Mg$_3$Zn$_2$CdSe$_3$Te$_3$ (space group Cm) by HSE -> calculated lowest direct bandgap 2.252 eV
Ba$_2$ZnO$_2$Cl$_2$ (space group C2/m), on the lattice of Sr2ZnO2Cl2 by HSE (remark: doubtful: two programs disagree under PBEsol) -> calculated lowest direct bandgap 5.878 eV
TeAsI (space group P21/m) by HLE16 -> calculated lowest direct bandgap 1.258 eV
Se2Br (space group C2/m) by GW (G0W0@r²SCAN) -> calculated lowest direct bandgap 1.647 eV
Cd$_2$Hg$_3$S$_2$Se$_3$ (space group Cm) by HSE -> calculated lowest direct bandgap 0.636 eV
Cd6S2SeTe3 (space group P3m1), -1.6% biaxial strain in the (10-10) plane by HSE -> calculated lowest direct bandgap 0.864 eV, energy difference ΔE with respect to the unstrained lattice 3.948 meV per atom, average of the two in-plane principal stresses (tension taken as positive) -1.149 GPa
Sr$_3$TeS$_6$ (space group C2/m) by HSE -> calculated lowest direct bandgap 0.900 eV
chalcopyrite CuGaTe$_2$, +1% uniaxial strain along [110], other dimensions held by GW (G0W0@PBE) -> calculated lowest direct bandgap 0.902 eV; vs observed: unstrained CuGaTe2 (chalcopyrite, I-42d): band gap = 1.23 eV
Zn$_2$SnGeN$_4$ (space group Pmn2$_1$) by DD-r²SCANH -> calculated lowest direct bandgap 2.054 eV
Ca$_3$PbSn$_2$O$_9$ (space group P-3m1) by HSE -> calculated lowest direct bandgap 2.425 eV
Mg2Cd3SSe4 (space group Imm2) by HSE -> calculated lowest direct bandgap 2.387 eV
PbMg$_2$Zn$_2$SeTe$_4$ (space group Cm) by PBE0-1/3 -> calculated lowest direct bandgap 3.112 eV
FeGaO$_4$ (space group I4$_1$md), -1.6% biaxial strain in the (001) plane by HSE -> calculated lowest direct bandgap 1.316 eV, max. atomic spin moment m$_s$ 2.612 μ_B
α-Li$_3$N, -1.2% biaxial strain in the (0001) plane by PBE0 -> calculated lowest direct bandgap 2.919 eV
CsY2TlTe4 (space group P-6m2) by HSE -> calculated lowest direct bandgap 2.571 eV
CO$_2$ (space group P4$_2$/mnm), at 4 GPa by rVV10 (remark: doubtful: two programs disagree under rVV10) -> calculated lowest direct bandgap 7.060 eV